Calculated properties

Compound, Symmetry, Functional, Result
La3Pd2Cu, P4/mmm, r2SCAN, mean interband ε2 from 800 to 2500 nm 19
ScFeGe, P4/nmm, r2SCAN, elastic constant (C11) 167 GPa; elastic constant (C12) 91.0 GPa; elastic constant (C13) 61.3 GPa; elastic constant (C33) 205 GPa; elastic constant (C44) 62.1 GPa; elastic constant (C66) 112 GPa